DFT (r2SCAN) predicts that Pb at the bcc Mo Σ5 (210)[001] symmetric tilt GB (one solute per 0.89 nm² of boundary area) (remark: this method missed its lab check) has an energy change on moving the solute from a substitutional site in bulk Mo to the most stable segregation site of -1.49 eV.